Calculated properties

We ran r2SCAN with spin–orbit coupling on tetragonal cesium scandium selenide CsScSe4 in P4/nbm, no. 125 and found that its spin-splitting energy ΔE (VB) is 0.00 meV, its α (VB spin splitting) is 0.00 eV Å, its conduction-band spin splitting is 0.00 meV and its conduction-band spin-splitting constant α is 0.00 eV Å.
When triclinic lithium manganese chloride LiMn2Cl6 in P1, no. 1 is calculated with r2SCAN+U, the nearest-neighbour Mn–Cl distance is 2.32 Å and the nearest-neighbour Li–Cl distance is 2.42 Å.
When monoclinic TlAc(BO3)2 in C2/c, no. 15 is calculated with r2SCAN, the ΔE(VB1–VB2) is 0.00 eV.
We ran r2SCAN+rVV10 on the 119Sn Mössbauer spectrum of Na2SnS3·7H2O in P-1 and found that its tin isomer shift referenced to SnO2 or CaSnO3 is 1.31 mm/s, its Sn Mössbauer ΔEQ is 1.23 mm/s, its Vzz(Sn) is -13.4 ×10²¹ V/m² and its EFG asymmetry parameter η at the Sn site is 0.82.
When tetragonal Ba-Ca-La-Rh compound BaCa2LaRh in P4/mmm, no. 123 is calculated with r2SCAN, the calculated band-gap energy is 0.0 eV.
We ran r2SCAN on tetragonal yttrium magnesium germanide YMg2Ge in P4/mmm, no. 123 and found that its absorptive part of the interband relative permittivity at 3 eV is 12 and its absorptive part of the interband relative permittivity at 5 eV is 7.2.
We ran r2SCAN on tetragonal platinum vanadium oxide PtVO4 in I4_1md, no. 109 and found that its Vzz(V) is 7.42 ×10²¹ V/m², its EFG asymmetry parameter η at the V site is 0.62, its V quadrupolar coupling magnitude is 9.33 MHz and its V NQR frequency ν_NQR (highest line) is 1.92 MHz.
When LiAgUCl6 in P-31c is calculated with r2SCAN+U, the mean Li Bader volume is 3.7 Å^3, the mean Ag Bader volume is 20.0 Å^3, the mean U Bader volume is 19.0 Å^3 and the mean Cl Bader volume is 30.8 Å^3.